compound  symmetry  system  method  remark  result
Au2CrO2  P-3m1, no. 164  biaxial ε∥ = +1%, (0001) plane  DFT (PBEsol)  -  spin polarization P close to the Fermi level 86.70 %; largest single-site spin moment (m_max) 2.302 Bohr magnetons; energy difference ΔE with respect to the unstrained lattice 2.173 meV/atom; mean biaxial stress (tension positive) 2.798 GPa
PtNiSi  F-43m, no. 216  lattice fixed to that of PtPdSi  r2SCAN meta-GGA  -  spin polarization P close to the Fermi level 6.09 %
FeIr7  Fm-3m, no. 225  at a pressure of 20 GPa  HSE06 hybrid DFT  not the ground state  spin polarization P close to the Fermi level -8.02 %; largest single-site spin moment (m_max) 3.678 Bohr magnetons
ZrNb2ReS8  P3m1, no. 156  biaxial ε∥ = +1.6%, (0001) plane  v2-sregTM  doubtful: the cells may be in different spin or electronic states, so their differences needn't come from the stated change  spin polarization P close to the Fermi level 0.99 %; largest single-site spin moment (m_max) 0.174 Bohr magnetons
VF2Cl2  P2/c  at 4.5 GPa  rVV10  -  spin polarization P close to the Fermi level 100 %; largest single-site spin moment (m_max) 0.868 Bohr magnetons
FePdPt2  P4/mmm, no. 123  uniaxial [110] strain of +1.5%  DFT-LDA  doubtful  spin polarization P close to the Fermi level -46.07 %
Y4NbV3Si4  I-42m, no. 121  lattice fixed to that of Sc4NbV3Si4  DFT (PBEsol)  -  spin polarization P close to the Fermi level 1.84 %; largest single-site spin moment (m_max) 0.138 Bohr magnetons
Rb2PdCuF6  Fm-3m, no. 225  lattice fixed to that of Rb2PdAgF6  DFT (PBEsol)  -  spin polarization P close to the Fermi level 36.22 %; largest single-site spin moment (m_max) 0.803 Bohr magnetons
MnSb2  I4/mcm  -  DFT (PBEsol)  doubtful  spin polarization P close to the Fermi level -13.12 %
Ti3Cu  Fm-3m, no. 225  lattice fixed to that of Ti3Ir  r2SCAN-L  -  spin polarization P close to the Fermi level -9.20 %; largest single-site spin moment (m_max) 1.224 Bohr magnetons
ordered Co2Si0.5Ge0.5  P4/mmm, no. 123  -  DFT (PBEsol)  doubtful  spin polarization P close to the Fermi level -20.45 %; largest single-site spin moment (m_max) 0.215 Bohr magnetons
CeAu2Cd  Fm-3m, no. 225  -  WC  -  spin polarization P close to the Fermi level 46.02 %; largest single-site spin moment (m_max) 0.502 Bohr magnetons
EuZn2GaSi  I4mm, no. 107  -  DFT (PBEsol)  -  spin polarization P close to the Fermi level 76.93 %; Hill shear modulus 54.78 GPa; polycrystalline Young's modulus (Hill) 133.0 GPa; elastic stiffness coefficient c11 140.3 GPa; elastic stiffness coefficient c12 32.36 GPa; elastic stiffness coefficient c13 51.85 GPa
Mn2CoSn  F-43m, no. 216  biaxial ε∥ = +1%, (111) plane  optB88-vdW  doubtful: the run may have ended in a false, metastable or unconverged electronic or spin state  spin polarization P close to the Fermi level -59.84 %; largest single-site spin moment (m_max) 3.342 Bohr magnetons